the gas-phase dissociation PbMe → Pb + CH3 / CCSD(T)//ωB97X-D3(BJ) (remark: not checked against measurements; an atom's spin-orbit lowering may be too small) / bond dissociation energy D_0 1.58 eV
gas-phase dissociation B(tBu)Cl2 → B(tBu)Cl + Cl / PBE0-D3(BJ)//ωB97X-D3(BJ) (remark: not checked against measurements) / bond dissociation energy D_0 5.14 eV
gas-phase RhClBr fragmenting into RhBr and atomic chlorine / ωB97M-V//ωB97X-D3(BJ) (remark: not checked against measurements) / bond dissociation energy D_0 2.98 eV
gas-phase dissociation 4-CF3C6H4NH2 → C7H4F3 (SMILES FC(F)(F)c1cc[c]cc1) + NH2, parent molecule: 4-(trifluoromethyl)aniline / r2SCAN-D4//ωB97X-D3(BJ) (remark: not checked against measurements) / bond dissociation energy D_0 4.28 eV
gas-phase dissociation BiMe2 → BiMe + CH3 / CCSD(T)//ωB97X-D3(BJ) (remark: not checked against measurements) / bond dissociation energy D_0 1.70 eV
gas-phase fragmentation of Mg(SH) into atomic magnesium and SH / ωB97M-V//ωB97X-D3(BJ) (remark: not checked against measurements) / bond dissociation energy D_0 1.83 eV
gas-phase HfClBr fragmenting into HfBr and atomic chlorine / r2SCAN-D4//ωB97X-D3(BJ) (remark: not checked against measurements) / bond dissociation energy D_0 5.44 eV
gas-phase dissociation tBuOH → (CH3)2COH + CH3, parent molecule: tert-butanol / CCSD(T)//ωB97X-D3(BJ) (remark: not checked against measurements) / bond dissociation energy D_0 3.65 eV
unimolecular gas-phase decomposition of Al(CF$_3$)Cl to AlCl + CF$_3$ / PBE0-D3(BJ)//ωB97X-D3(BJ) (remark: not checked against measurements) / bond dissociation energy D_0 1.29 eV
the gas-phase dissociation Ta(NtBu)H → Ta(NtBu) + H / CCSD(T)//ωB97X-D3(BJ) (remark: not checked against measurements; a ground state's spin is unsure; lacks the spin-orbit correction) / bond dissociation energy D_0 2.60 eV
the gas-phase dissociation ZrH4 → ZrH3 + H / B2GP-PLYP-D3(BJ)//ωB97X-D3(BJ) (remark: not checked against measurements) / bond dissociation energy D_0 3.00 eV
gas-phase dissociation Hf(MeCp)Me(OMe) → HfMe(OMe) + MeCp / PBE0-D3(BJ)//ωB97X-D3(BJ) (remark: not checked against measurements) / bond dissociation energy D_0 4.47 eV
gas-phase SiH$_3$Br fragmenting into SiH$_3$ and atomic bromine / PBE0-D3(BJ)//ωB97X-D3(BJ) (remark: not checked against measurements) / bond dissociation energy D_0 3.85 eV
gas-phase dissociation MoCp(NH2)2 → MoCp(NH2) + NH2 / B2GP-PLYP-D3(BJ)//ωB97X-D3(BJ) (remark: not checked against measurements; a ground state's spin is unsure) / bond dissociation energy D_0 3.10 eV
dissociation of gaseous AlCl₂(SH) into AlCl₂ and SH / ωB97M-V//ωB97X-D3(BJ) (remark: not checked against measurements) / bond dissociation energy D_0 4.04 eV
the gas-phase dissociation FeI → Fe + I / r2SCAN-D4//ωB97X-D3(BJ) (remark: not checked against measurements; includes a large, rough spin-orbit shift; a ground state's spin is unsure) / bond dissociation energy D_0 2.59 eV
gas-phase TaO$_2$Br fragmenting into TaOBr and atomic oxygen / ωB97M-V//ωB97X-D3(BJ) (remark: not checked against measurements; a ground state's spin is unsure) / bond dissociation energy D_0 6.91 eV
gas-phase dissociation SiF2(NEt2) → SiF2 + NEt2 / r2SCAN-D4//ωB97X-D3(BJ) (remark: not checked against measurements) / bond dissociation energy D_0 2.12 eV
gas-phase VOCl$_2$ fragmenting into VOCl and atomic chlorine / B2GP-PLYP-D3(BJ)//ωB97X-D3(BJ) (remark: not checked against measurements) / bond dissociation energy D_0 4.27 eV
gas-phase dissociation Ga(C5Me5)Me → GaMe + C5Me5 / B2GP-PLYP-D3(BJ)//ωB97X-D3(BJ) (remark: not checked against measurements) / bond dissociation energy D_0 1.23 eV
gas-phase AlH$_2$Br fragmenting into AlHBr and atomic hydrogen / PBE0-D3(BJ)//ωB97X-D3(BJ) (remark: not checked against measurements) / bond dissociation energy D_0 3.31 eV
gas-phase Rh(O)H fragmenting into RhO and atomic hydrogen / CCSD(T)//ωB97X-D3(BJ) (remark: not checked against measurements; some of this molecule's thresholds have a large triples correction) / bond dissociation energy D_0 2.60 eV
the gas-phase dissociation nPrSH → nPr + SH, parent molecule: 1-propanethiol / B2GP-PLYP-D3(BJ)//ωB97X-D3(BJ) (remark: not checked against measurements) / bond dissociation energy D_0 3.04 eV
gas-phase LaF$_2$ fragmenting into LaF and atomic fluorine / PBE0-D3(BJ)//ωB97X-D3(BJ) (remark: not checked against measurements) / bond dissociation energy D_0 6.53 eV
gas-phase RuO$_3$F$_2$ fragmenting into RuO$_3$F and atomic fluorine / CCSD(T)//ωB97X-D3(BJ) (remark: not checked against measurements; some of this molecule's thresholds have a large triples correction) / bond dissociation energy D_0 1.75 eV
gas-phase SiH(SiH$_3$)$_2$ fragmenting into Si(SiH$_3$)$_2$ and atomic hydrogen / PBE0-D3(BJ)//ωB97X-D3(BJ) (remark: not checked against measurements) / bond dissociation energy D_0 3.13 eV
gas-phase dissociation GePhCl3 → GeCl3 + Ph / B2GP-PLYP-D3(BJ)//ωB97X-D3(BJ) (remark: not checked against measurements) / bond dissociation energy D_0 3.86 eV
gas-phase CCl$_3$I fragmenting into CCl$_3$ and atomic iodine / PBE0-D3(BJ)//ωB97X-D3(BJ) (remark: not checked against measurements) / bond dissociation energy D_0 1.51 eV
unimolecular gas-phase decomposition of SnCl(OH) to SnCl + OH / ωB97M-V//ωB97X-D3(BJ) (remark: not checked against measurements) / bond dissociation energy D_0 3.98 eV
gas-phase BiF$_3$ fragmenting into BiF$_2$ and atomic fluorine / ωB97M-V//ωB97X-D3(BJ) (remark: not checked against measurements) / bond dissociation energy D_0 4.37 eV
the gas-phase dissociation BMe(NEt2) → BMe + NEt2 / CCSD(T)//ωB97X-D3(BJ) (remark: not checked against measurements) / bond dissociation energy D_0 4.03 eV
gas-phase dissociation BCl3(thf) → BCl2(thf) + Cl, thf: tetrahydrofuran / ωB97M-V//ωB97X-D3(BJ) (remark: not checked against measurements) / bond dissociation energy D_0 5.13 eV